| crystal | space group | case | method | remark | result |
|---|---|---|---|---|---|
| (101)-oriented alpha-cristobalite SiO2 with 4.9 Q3 Si-OH surface sites per nm² | - | band of the O-H stretch of weakly hydrogen-bonded OH bonded to Si (the lower in wavenumber of 2 such; one mode per cell) at the reacting site before the step O-H* + Si(nPr)Cl3 → O-SiCl3* + C3H8, cell covering 1.6 square nanometres | r²SCAN+rVV10 | such values missed their lab check in r2SCAN+rVV10; rough for a hydrogen-bonded group | anharmonicity-corrected wavenumber (Morse model) 3500 cm-1 |
| diamond cubic silicon | Fd-3m | substitutional Au adjacent to substitutional Sb, charge +1, spin 1/2, about Cs symmetry, nucleus: Si with 4 Si at 2.35 to 2.37 Å, 6.07 Å from the atom with the most spin, mean of 2 alike | r²SCAN on HSE06 geometries | the ground state is unsure | N↑ − N↓ in the atom's Voronoi cell 0.033 electrons |